Y2InBiO7 (Ama2)
functional: r²SCAN
formation energy from the elements: -2.50 eV atom⁻¹

Mg4ZnS4Te (I-4)
functional: LDA
formation energy from the elements: -1.17 eV atom⁻¹

La2Rh2AlSi (P4mm)
functional: HSE06
formation energy from the elements: -1.05 eV atom⁻¹

BiSb3O8 (C2)
functional: r²SCAN+D3(BJ)-ATM
remark: doubtful: it includes the strain energy of another functional's geometry
formation energy from the elements: -1.55 eV atom⁻¹

trigonal Ga3Al3TeSe2S3 (P31m, #157)
functional: rVV10
formation energy from the elements: -0.72 eV atom⁻¹

monoclinic In3P2Sb (Cm, #8)
functional: GGA-PBEsol
formation energy from the elements: -0.12 eV atom⁻¹

Cu2CaSnSe3S (Cm)
functional: PET-OMat-S (machine-learned potential)
formation energy from the elements: -0.66 eV atom⁻¹

orthorhombic Mo2CoB2 (molybdenum cobalt boride) (Immm, #71)
functional: r²SCAN
formation energy from the elements: -0.47 eV atom⁻¹